Calculated properties

Calculations on the (100) surface of CaNiSb2 (P4/nmm) (8.6 Å film) with HISS yield a calculated band gap of 0.00 eV.

With DFT-HSE06, we obtain for a neutral Si interstitial in Ca2Pt3PdSi4 (C222) (30-atom cell, from the pure elements) (remark: doubtful: it includes the strain energy of another functional's geometry) a defect formation enthalpy ΔHf of 1.92 eV.